Computed values

| compound | space group | system | observed | method | remark | result |
|---|---|---|---|---|---|---|
| MnFeCo3Ni3 | P-4m2, no. 115 | - | - | GGA-PBEsol | doubtful | spin polarisation near the Fermi level -12.59 % |
| MoO3 | - | 2D slab, +1.5% in-plane biaxial strain | - | PBE0@PBE | - | electron affinity 5.89 eV |
| PtPdSi2 | P21/m, no. 11 | -1.2% [001] uniaxial strain | - | GGA-PBEsol | - | lattice constant a 5.553 Å; lattice constant b 3.587 Å; lattice constant c 5.896 Å; density 10.12 g/cm³; mean distance to the nearest neighbour 2.424 Å; shortest distance from Pt to its first shell of neighbours 2.427 Å |
| CdIn4As4S | R3m | - | - | SevenNet-0 (machine-learned potential) | - | energy of formation -0.30 eV per atom |
| Sn2SiGeO8 | Pmmm, no. 47 | (001)-plane biaxial strain: +1% | - | PET-OMat-S+D3(BJ) (machine-learned potential) | - | energy relative to the unstrained cell 3.691 meV/atom; mean in-plane stress, positive in tension 5.425 GPa |
| Hg2SSe | Cm, no. 8 | (010)-plane biaxial strain: +0.8% | - | DFT-LDA | - | volume 26.6 Å³ per atom |
| InSb | Pmmn, no. 59 | - | InSb (cubic, F-43m): formation enthalpy = -30.5 kJ/mol (298 K) | GGA-PBE | - | energy of formation 0.00 eV per atom |
| HgZnSiSe4 | I-4 | - | - | HSE06 hybrid DFT | - | calculated smallest direct gap 2.207 eV |